Computed values

formula & space group & case & theory & remark & average volume per atom [Å³ per atom] \\
\hline
InSe & C2/m & -1.5% biaxial strain in the (100) plane & r²SCAN+D3(BJ) & doubtful: it relaxed to a cell whose proportions differ from the given one's by over 8% & 26 \\